DFT results

Calculations on BaCs2S4Th in P2/m with r2SCAN yield an a-axis length of 7.786 angstrom, a lattice parameter b of 4.388 angstrom, a lattice constant c of 8.463 angstrom and a lattice parameter β (conventional cell) of 107.5 degrees.